Calculated properties

Formula  System  Theory  Calculated Eg [eV]  lab value
anticotunnite lithium oxide  uniaxially strained by +1.5% along [001]  HSE06 hybrid DFT  7.39  unstrained Li2O (Fm-3m): band gap = 8.0 eV (single crystal)